Simulation summary

rhombohedral Mg4OSe7 (space group R3, rhombohedral) was studied in DFT-LDA (remark: doubtful: it includes the strain energy of another functional's geometry), where its E_mix (ref. MgO2 and MgSe2, both Pa-3) equals 39.03 meV per atom.